formula; space group; system; method; remark; electron effective mass m* [m_e]
La4AsN3; No. 221; -; r²SCAN; doubtful: the gap is so narrow that the bands may be inverted; 0.12
ordered W0.5Mo0.5O3; No. 6; two-dimensional structure, 2 layers; PBE; -; 0.55
CdSnO3; No. 155; -; AM05; doubtful: the gap is so narrow that the bands may be inverted; 0.13
ordered In0.5Ga0.5AlO3; No. 146; -; PBEsol; -; 0.29
ordered Li2Zr0.5Ti0.5O3; No. 5; -; PBEsol; -; 0.99
Sr2CaAsBr3; No. 123; -; PBEsol; -; 0.38
orthorhombic GeS; Pnma; -; LDA; doubtful; 0.29
InGa5Te6; No. 8; -; optB88-vdW; -; 0.18
ZrAsBr; No. 156; two-dimensional structure, 1 layer; PBE+D3(BJ); -; 1.74
InGaS2; P63mc; sheet, 3 layers; rVV10; -; 0.20
B12Ge2C; No. 8; -; PBEsol; -; 0.30
ordered Sn0.5Si0.5O2; No. 5; -; PBE; -; 0.67
ordered LiAl0.5Ga0.5O2; No. 7; -; PBEsol; -; 0.44
ZrWN2O2; No. 12; -; PBEsol; doubtful: the differences between the cells may be largely numerical noise or rounding; 0.62
In2Ga4Se3S3; Cm; -; r2SCAN+D3(BJ); -; 0.19
GaS; No. 187; two-dimensional structure, 4 layers; LDA; doubtful; 0.47
ZnSn3O4; No. 107; two-dimensional structure, 3 layers; LDA; doubtful; 0.52
SbSI; No. 62; -; PBE+D3(BJ); -; 0.33
NaAg2Cu3Cl6; No. 157; -; PBE+D4; -; 0.25
AlCl3; No. 12; two-dimensional structure, 1 layer; rev-vdW-DF2; -; 1.38
ordered YIn0.5Ga4.5N6; No. 1; -; PBE; -; 0.15
Y2TiNiO6; No. 14; -; r2SCAN+rVV10; doubtful; 1.35
Sc4AlInN6; Cmmm; -; PBEsol; doubtful; 0.25
ordered SnS0.25Se0.5Te0.25; No. 6; -; LDA; -; 0.21
ordered Ba0.5Ca0.5MoO4; No. 82; -; r²SCAN; doubtful; 2.47
CdHgZr2S6; R32; -; PBE; -; 0.43
ordered Sn0.5Si0.5SSe; No. 5; -; PBEsol; doubtful; 0.31
Mg3ZnCd2S3Se3; No. 8; -; PBE; -; 0.17
NbAsO5; No. 62; -; PBE; -; 0.87
ordered In0.4Ga0.4Al0.2As; No. 8; -; PBEsol+D3(BJ); doubtful: the gap is so narrow that the bands may be inverted; 0.02
InAlO3; Cm; -; PBE; -; 0.26
ScZnAlO4; No. 74; -; PBEsol; -; 0.35